Calculated properties

Formula, Symmetry, Theory, Magnetic moment [μB/atom]
Cs2Pu(PO4)2, P-3m1, r2SCAN+U, 0.00
Hf3Fe2Ga4, C2/m, r2SCAN, 0.00
MnPtSbO6, Pc, r2SCAN+U, 0.44
Mn2Au, I4/mmm, r2SCAN, 0.00
NiMn2N2, I4/mmm, r2SCAN, 0.03
cubic double perovskite Ba2YbTaO6, -, r2SCAN, 0.10
Hf2N (dihafnium nitride), R-3m, r2SCAN, 0.00
NpI2Br, C2/m, r2SCAN+rVV10, 1.00